bond cleavage in N2O* to yield N2* and O* on Ir(111) with an acetylacetonate adlayer of 3.1 ligands nm⁻², 1.61 nm² cell, acac: acetylacetonate by RPBE//rev-vdW-DF2 (remark: the layer has a lower arrangement that the search missed; the search may have missed a lower arrangement of the layer; the clean surface's cell may differ in width) → transition-state destabilization relative to the clean surface, both energies referenced to the gas (positive = less stable) 0.42 eV
CH3CH2OH* → CH3CHOH* + H* on Ru(0001) with 3.1 Me-amd per nm², 1.59 nm² cell, Me-amd: N,N'-dimethylacetamidinate by RPBE//rev-vdW-DF2 (remark: it binds differently on the clean surface; the clean surface's cell may differ in width) → transition-state destabilization relative to the clean surface, both energies referenced to the gas (positive = less stable) 1.63 eV
the reaction CH3CH2OH* → CH2CH2OH* + H* on Rh(111) precovered with 1.3 hfac per nm², 1.57 nm² cell, hfac: hexafluoroacetylacetonate by r2SCAN+rVV10//rev-vdW-DF2 (remark: the same calculation in rev-vdW-DF2 missed its lab check on clean surfaces' barriers; the slab's lower magnetic state isn't used; the clean surface's cell may differ in width) → transition-state destabilization relative to the clean surface, both energies referenced to the gas (positive = less stable) -0.42 eV
the reaction Mo(C6H6)(CO)3* + O* → Mo(cyclo[CCHCHCHCHCH])(CO)3* + OH* on Mo(110) precovered with 9.1 O per nm², 1.75 nm² cell by r2SCAN+rVV10//rev-vdW-DF2 (remark: the same calculation in rev-vdW-DF2 missed its lab check on clean surfaces' barriers; the barrier may be far too high, as the path may not begin at the reactant's lowest pose; the clean surface's cell may differ in width; it binds differently on the clean surface) → transition-state destabilization relative to the clean surface, both energies referenced to the gas (positive = less stable) 1.79 eV